Simulation summary

vdW-DF-cx run on PtO2 (space group P63mc), sheet, 4 layers (remark: doubtful) finished: valence band maximum below the vacuum level = 6.97 eV
r²SCAN run on KSbO3 (space group R-3), (11-20) surface, 5.5 Å film finished: valence band maximum below the vacuum level = 6.43 eV
GGA-PBEsol run on SrCaTi2O6 (space group I-42m), (100) surface, 10.9 Å film finished: valence band maximum below the vacuum level = 6.00 eV
PBE+D3(BJ) run on ZnBi2Se4 (space group R-3m), sheet, 1 layer finished: valence band maximum below the vacuum level = 5.55 eV
GGA-PBEsol run on ferroelectric sodium nitrite, (010) facet, 10.8 Å thin film finished: valence band maximum below the vacuum level = 6.27 eV
GGA-PBEsol run on AsSbSTe2, neutral S vacancy in a sheet, under +1.5% of biaxial strain in its plane, 35-atom cell (remark: doubtful) finished: valence band maximum below the vacuum level = 5.09 eV
PBE+D3(BJ) run on Ga3Te2Se (space group Cm), sheet, 1 layer (remark: doubtful) finished: valence band maximum below the vacuum level = 5.03 eV
WC run on aluminum tantalate (space group C2/m), (001) facet, 12.4 Å thin film finished: valence band maximum below the vacuum level = 6.90 eV